First-principles data

Compound	Space group	Functional	Density ρ [g cm⁻³]	Signed distance to the hull of all other phases (positive above) [meV atom⁻¹]	Cohesion energy [eV atom⁻¹]	Fermi-level density of states [per eV per atom]
Ni2O(PO4)	Pnma	r2SCAN	4.65	16	5.06	0.08